1. the reaction MoH2Cp2* + H* → MoHCp2* + H2* on Mo/N-terminated β-Mo2N(001): r2SCAN+rVV10//rev-vdW-DF2 (remark: this method puts whole depositions too far uphill; an adsorbate's ring lies on the surface, and has nearly left its metal) reaction energy (each species adsorbed separately) 0.58 eV
2. the reaction ZrCl2* → ZrCl* + Cl* on Al-terminated D023-ZrAl3(110): r2SCAN+rVV10//rev-vdW-DF2 (remark: this method puts whole depositions too far uphill) reaction energy (each species adsorbed separately) 0.11 eV
3. Ir(CH2CHCH2)* → Ir* + CH2CHCH2* (IrSi(011), b < a < c, Si-terminated, precovered with 15.3 Si nm⁻²), 1.57 nm² cell: RPBE//rev-vdW-DF2 (remark: this method puts whole depositions too far uphill; the surface itself rearranges; an adsorbed state may be short-lived; the layer is metastable) reaction energy (each species adsorbed separately) 0.44 eV
4. reaction Al(dmap)Cl* → Al(dmap)* + Cl* on Al/Cu-terminated θ-CuAl2(101), dmap: 1-dimethylamino-2-propoxide: optB88-vdW//rev-vdW-DF2 (remark: this method puts whole depositions too far uphill) reaction energy (each species adsorbed separately) 0.34 eV
5. vitreous La2Si2O7, reaction Si-O + HBr → Si-Br + H-O of one molecule with one Si-O bond, lowest found in a search over such bonds: rev-vdW-DF2 on r2SCAN+rVV10 geometries (remark: the same calculation in r2SCAN+rVV10 missed its lab check on reaction energies; a learned potential made the glass; the search is unsure in glasses with a metal) reaction energy (from the free gas and the empty glass, negative if favourable) -0.48 eV
6. the reaction Zr(CH3O)* → Zr* + CH3O* on Si-terminated ZrSi2(021) (axes c < a < b): r2SCAN+rVV10//rev-vdW-DF2 (remark: this method puts whole depositions too far uphill) reaction energy (each species adsorbed separately) 0.39 eV
7. elementary step SiH2I2* → SiH2I* + I* on the Si termination of CoSi2(111) at 5.4 nm⁻² Co precoverage, 1.12 nm² cell: optB88-vdW//rev-vdW-DF2 (remark: not checked against measurements; an adsorbed state may be short-lived; it may split as it lands) reaction energy (each species adsorbed separately) -1.22 eV
8. clean Ge(001)-2×1, reaction GeH4(g) → GeH3* + H* (dissociative adsorption; GeH3 goes to the B atom and H to the Ge atom) at the two atoms of one dimer (bare Ge and bare B), 2.56 nm² cell: r2SCAN+rVV10 (remark: not checked against measurements; one fragment hasn't reached its own site; other bonds change too) reaction energy (from the separated reactants to the product) -1.10 eV
9. dissociation of adsorbed Al(C2H5) into adsorbed Al and adsorbed C2H5 on Al-terminated NiAl(100): rev-vdW-DF2 (remark: this method puts whole depositions too far uphill) reaction energy (each species adsorbed separately) -0.29 eV
10. AlH3Cl_ads → AlH3_ads + Cl_ads on aluminum-terminated Ni2Al3(10-11): optB88-vdW//rev-vdW-DF2 (remark: this method puts whole depositions too far uphill) reaction energy (each species adsorbed separately) -0.21 eV
11. SiHI2_ads → SiHI_ads + I_ads on silicon-terminated Mo5Si3(110): optB88-vdW//rev-vdW-DF2 (remark: not checked against measurements) reaction energy (each species adsorbed separately) -0.58 eV
12. the reaction Al(C2H5)* → Al* + C2H5* on Al-terminated Al3Ti(110) precovered with 10.7 C per nm², 1.4 nm² cell: rev-vdW-DF2 (remark: this method puts whole depositions too far uphill; the surface itself rearranges; the layer rearranges into a lower form than its reference; the layer has a lower arrangement that the search missed; may include a further rebuilding of the surface) reaction energy (each species adsorbed separately) -0.16 eV
13. reaction NH* → H* + N* on Sc/Si-terminated ScSi(010) (axes c < a < b): r2SCAN+rVV10//rev-vdW-DF2 (remark: not checked against measurements) reaction energy (each species adsorbed separately) 0.01 eV
14. reaction Ta(NH3)Cp2* → Ta(NH2)Cp2* + H* on N-terminated ε-TaN(10-11): RPBE//rev-vdW-DF2 (remark: this method puts whole depositions too far uphill) reaction energy (each species adsorbed separately) -1.84 eV
15. Si0.5Ge0.5(100)-(2×1), with one H on each dimer atom, etch step (*Ge)(*GeH)(*Si)SiH → the surface without it + SiH2(g) (SiH2 leaving, with its neighbour's H), at the Si that starts bonded to H at 1.49, Si at 2.36, Ge at 2.40 and Ge at 2.45 Å, whose 2.40 Å bond breaks, whose 2.36 Å bond breaks, whose 2.45 Å bond breaks, 1.22 nm² cell: rev-vdW-DF2//r2SCAN+rVV10 (remark: not checked against measurements; one random arrangement of the alloy) reaction energy (to the separated products, at the best site found) 5.11 eV
16. breakup of surface-bound HCOOH into adsorbed HCO and OH fragments on the (211) face of iridium already carrying 1.8 CH2CHCH2 per square nanometer, 1.09 nm² cell: optB88-vdW//rev-vdW-DF2 (remark: not checked against measurements) reaction energy (each species adsorbed separately) -0.76 eV
17. clean La2O3(0001) (hexagonal polymorph), etch step *OH + *OH → *O + H2O(g) (H2O forming from OH and a neighbouring OH; once the site has reacted with 2 HF), 1.20 nm² cell: r2SCAN+rVV10 (remark: not checked against measurements; other bonds change too; the initial surface may have a lower form) reaction energy (to the separated products) 1.32 eV, reaction energy (to the adsorbed products, before desorption) 0.51 eV
18. amorphous organosilica (SiCOH) with a quarter of its siloxane linkages replaced by Si-CH2-Si (represented by Si32C16O48H32), reaction Si-C + HBr → Si-Br + H-C of one molecule with one Si-C bond, at one 1.85 Å bond picked as typical, with the attacked Si bonded to 2 O and 2 C, and the leaving C to 2 H and 2 Si at angles of 110°, 110° and 111° to the bond: r2SCAN+rVV10 (remark: this method missed its lab check on reaction energies; the glass is a bond-switching model) reaction energy (from the free gas and the empty glass, negative if favourable) 0.05 eV
19. the reaction Pt(CH3)2(Cp)* → Pt(CH3)2* + (Cp)* on Pt(111): RPBE//rev-vdW-DF2 (remark: this method puts whole depositions too far uphill; an adsorbate's ring lies on the surface, and has nearly left its metal) reaction energy (each species adsorbed separately) -0.53 eV
20. otherwise H-saturated Ge(001)(2×1), reaction B(C2H5)2* → BH(C2H5)* + C2H4(g) (β-hydride elimination; the group's β H atom goes to the B atom that bore the alkyl) at the two atoms of one dimer (Ge-B(C2H5)2 and Ge-H), 2.56 nm² cell: ωB97M-V//r2SCAN+rVV10 with a CCSD(T) cluster correction (remark: not checked against measurements) reaction energy (to the separated products) 1.61 eV
21. the reaction CH3CH2OH* → CH3CHOH* + H* on Rh(111) precovered with 1.9 (Cp) per nm², 1.57 nm² cell: optB88-vdW//rev-vdW-DF2 (remark: not checked against measurements) reaction energy (each species adsorbed separately) -0.03 eV
22. reaction Hf(MeCp)(NH)* → Hf(MeCp)* + NH* on Hf/N-terminated HfN(100): rev-vdW-DF2 (remark: this method puts whole depositions too far uphill) reaction energy (each species adsorbed separately) 2.08 eV
23. clean α-quartz SiO2(0001) terminated with Si–O–Si bridges, reaction SiH2(NEt2)2 → SiH2(NEt2)* + NEt2* (dissociative adsorption), 1.44 nm² cell: HSE06-D3(BJ)//r2SCAN+rVV10 with a ωB97M-V cluster correction (remark: not checked against measurements; another bond may react more easily; may be largely strain) reaction energy (from the separated reactants to the product) 2.92 eV
24. otherwise H-terminated C(110) diamond surface, reaction NH2* → NH* + H* (decomposition of an adsorbed fragment; the group's H moves to a surface C atom that is bonded to its site) at two bonded surface atoms (C-NH2 and bare C), 1.07 nm² cell: HSE06-D3(BJ)//r2SCAN+rVV10 with a CCSD(T) cluster correction (remark: not checked against measurements) reaction energy -0.05 eV
25. pristine α-Al2O3(0001), ligand transfer O* + COCl2 → O-COCl* + Cl*, which hands Cl to a top Al atom (originally bonded to 3 O), 1.37 nm² cell: RPBE//r2SCAN+rVV10 (remark: not checked against measurements; includes a rearrangement of the surface) reaction energy (from the separated reactants to the product) -1.91 eV
26. vitreous HfAl2O5, reaction Al-O + H2 → Al-H + H-O of one molecule with one Al-O bond, at one 1.8 Å bond picked for a low transition state, with the attacked Al bonded to 4 O, and the leaving O to 3 Al at angles of 120° and 131° to the bond: r2SCAN on r2SCAN+rVV10 geometries (remark: the same calculation in r2SCAN+rVV10 missed its lab check on reaction energies; a learned potential made the glass; other bonds change too; the search is unsure in glasses with a metal; includes a lasting rearrangement of the glass) reaction energy (from the free gas and the empty glass, negative if favourable) 0.74 eV
27. N2H4* → 2 NH2* step on Ru(10-15) bearing an adlayer of 5.9 C2H5/nm², 1.35 nm² cell: optB88-vdW//rev-vdW-DF2 (remark: not checked against measurements; the layer has a lower arrangement that the search missed; the search may have missed a lower arrangement of the layer) reaction energy (each species adsorbed separately) -2.19 eV
28. reaction HI* → H* + I* on Si-terminated TaSi2(10-12) precovered with 6.5 I per nm², 1.53 nm² cell: RPBE//rev-vdW-DF2 (remark: not checked against measurements; the surface itself rearranges; an adsorbed state may be short-lived; the search may have missed a lower arrangement of the layer) reaction energy (each species adsorbed separately) 0.81 eV
29. dissociation of adsorbed RhCl2 into adsorbed RhCl and Cl on Al(CH3)-precovered Al/Rh-terminated RhAl(110) (6.9 Al(CH3)/nm²), 1.01 nm² cell: rev-vdW-DF2 (remark: this method puts whole depositions too far uphill; an adsorbed state may be short-lived; only a state on top of the layer, and a chemisorbed one may have been missed; the layer rearranges into a higher form than its reference, and a lower one may exist) reaction energy (each species adsorbed separately) -4.71 eV
30. dissociation of adsorbed SiCl2N(C(CH3)(NCH(CH3)2))(CH(CH3)2) into adsorbed iPr-amd and adsorbed SiCl2 on the Ni/Si-terminated NiSi(010) surface (axes b < a < c), iPr-amd: N,N'-diisopropylacetamidinate: r2SCAN+rVV10//rev-vdW-DF2 (remark: not checked against measurements) reaction energy (each species adsorbed separately) -0.93 eV
31. vitreous Hf2Si2O5N2, reaction Hf-O + NH3 → Hf-NH2 + H-O of one molecule with one Hf-O bond, at one 2.03 Å bond picked as typical, with the attacked Hf bonded to 5 O and 1 N, and the leaving O to 1 Si and 2 Hf at angles of 84° and 131° to the bond: r2SCAN on r2SCAN+rVV10 geometries (remark: the same calculation in r2SCAN+rVV10 missed its lab check on reaction energies; a learned potential made the glass; other bonds change too; the search is unsure in glasses with a metal; the attacked bond doesn't fully break) reaction energy (from the free gas and the empty glass, negative if favourable) 1.69 eV
32. vitreous WO3, reaction W-O + H2O → W-OH + H-O of one molecule with one W-O bond, at one 1.84 Å bond picked for a low product, with the attacked W bonded to 4 O, and the leaving O to 2 W at an angle of 122° to the bond: r2SCAN on r2SCAN+rVV10 geometries (remark: the same calculation in r2SCAN+rVV10 missed its lab check on reaction energies; a learned potential made the glass; its cells are open ones, with large voids; the search is unsure in glasses with a metal) reaction energy (from the free gas and the empty glass, negative if favourable) -1.14 eV